DFT results

## Ca2SnGe2 (P4/mbm)
PBEsol + SOC results
ħΩ_p: 4.1 eV
rms Fermi velocity: 0.63 ×10⁶ m/s
N(E_F) for both spins: 0.39 per eV per atom
total e–ph coupling constant: 0.49
transport electron-phonon coupling constant: 0.50
phonon energy at 50% of the integrated transport EPC strength λ_tr: 13 meV

## ZnAl (R-3m)
DFT (r2SCAN) results
ħΩ_p: 10.4 eV
rms Fermi velocity: 1.47 ×10⁶ m/s
N(E_F) for both spins: 0.29 per eV per atom
total e–ph coupling constant: 0.43
transport electron-phonon coupling constant: 0.41
phonon energy at 50% of the integrated transport EPC strength λ_tr: 17 meV

## Y3Ag2Al9 (Immm)
DFT (r2SCAN) results
ħΩ_p: 3.1 eV
rms Fermi velocity: 0.50 ×10⁶ m/s
N(E_F) for both spins: 0.28 per eV per atom
total e–ph coupling constant: 0.26
transport electron-phonon coupling constant: 0.27
phonon energy at 50% of the integrated transport EPC strength λ_tr: 17 meV

## Ta2Te (P4/nmm)
PBEsol + SOC results
ħΩ_p: 2.5 eV
rms Fermi velocity: 0.25 ×10⁶ m/s
N(E_F) for both spins: 0.79 per eV per atom
total e–ph coupling constant: 0.63
transport electron-phonon coupling constant: 0.64
phonon energy at 50% of the integrated transport EPC strength λ_tr: 13 meV

## CaPdPb (P-62m)
PBEsol + SOC results
ħΩ_p: 3.1 eV
rms Fermi velocity: 0.46 ×10⁶ m/s
ħω_ln: 8.7 meV
α²F(ω)/ω-weighted RMS phonon energy: 12 meV
EPC constant λ × second moment of the phonon energy ⟨ω²⟩: 45 meV²
energy below which phonons contribute 50% of the EPC constant λ: 8.8 meV

## Ta2AlC MAX phase (P6_3/mmc)
DFT (r2SCAN) results
ħΩ_p: 5.0 eV
rms Fermi velocity: 0.67 ×10⁶ m/s
N(E_F) for both spins: 0.31 per eV per atom
total e–ph coupling constant: 0.31
transport electron-phonon coupling constant: 0.33
phonon energy at 50% of the integrated transport EPC strength λ_tr: 19 meV

## CaMg2Au (Cmcm)
DFT (r2SCAN) results
ħΩ_p: 4.7 eV
rms Fermi velocity: 0.66 ×10⁶ m/s
N(E_F) for both spins: 0.46 per eV per atom
total e–ph coupling constant: 0.25
transport electron-phonon coupling constant: 0.25
phonon energy at 50% of the integrated transport EPC strength λ_tr: 16 meV

## L10 FeNi (P4/mmm)
DFT-PBEsol results
spin-resolved plasma frequency (majority channel): 5.1 eV
majority-spin density of states at the Fermi level: 0.23 per eV per atom
electron-phonon coupling strength in the majority-spin channel: 0.10
majority-spin transport electron-phonon coupling constant: 0.084
minority-spin plasma energy: 3.9 eV
Fermi-level DOS of minority-spin electrons: 0.40 per eV per atom

## Th2Tl (I4/mcm)
PBEsol + SOC results
a-axis plasma energy: 2.6 eV
plasma energy along the c axis: 3.6 eV

## Ti4C3N (R-3m)
DFT (r2SCAN) results
a-axis plasma energy: 4.8 eV
plasma energy along the c axis: 3.5 eV

## Y5As4P (I4/m)
DFT (r2SCAN) results
ħΩ_p: 1.7 eV
rms Fermi velocity: 0.61 ×10⁶ m/s
ħω_ln: 21 meV
α²F(ω)/ω-weighted RMS phonon energy: 24 meV
EPC constant λ × second moment of the phonon energy ⟨ω²⟩: 54 meV²
energy below which phonons contribute 50% of the EPC constant λ: 23 meV

## MgNi2Sb (Fm-3m)
DFT (r2SCAN) results
ħΩ_p: 5.7 eV
rms Fermi velocity: 0.67 ×10⁶ m/s
ħω_ln: 9.6 meV
α²F(ω)/ω-weighted RMS phonon energy: 12 meV
EPC constant λ × second moment of the phonon energy ⟨ω²⟩: 83 meV²
energy below which phonons contribute 50% of the EPC constant λ: 8.7 meV